Calculated properties

At the GGA-PBEsol level, MgFeO₂ (space group C2/m, #12) (remark: not the ground state) shows a largest spin moment on one atom of 3.488 μB.